crystal	symmetry	theory	bulk modulus [GPa]
SnSi5C6	P3m1	MACE-MPA-0 (machine-learned potential)	198